Computed values

compound & space group & functional & formation energy [eV atom⁻¹] \\
\hline
LaSc15In16O48 & R3 & r2SCANh & -2.82 \\
Co-Al compound Co$_7$Al$_3$ & C2/m, #12 & DFT-r2SCAN & -0.29 \\